near-interfacial V_O in an amorphous Al₂O₃/InGaZnO₄ bilayer, both layers amorphous, 1.2 Å into the amorphous Al2O3 from interface 1 / r2SCAN meta-GGA (remark: one site in one model; a metastable level in HSE06; includes a wider rearrangement of the stack; the same calculation in HSE06 missed its lab check) / (+1/0) charge transition level above the a-InGaZnO₄ VBM: 1.51 eV
an O vacancy near the interface of amorphous SiO2 on amorphous InGaZnO4 (model 2), 2.3 Å into the amorphous InGaZnO4 from interface 1 / HSE06 hybrid DFT (remark: one site in one model; one charge is only metastable; the glass itself may hold the carrier; the defect moves or rebonds away from this site; includes a wider rearrangement of the stack; an unsure charge correction; a lower structure may be missing; this method missed its lab check) / (+2/0) charge transition level above the a-InGaZnO₄ VBM: 3.37 eV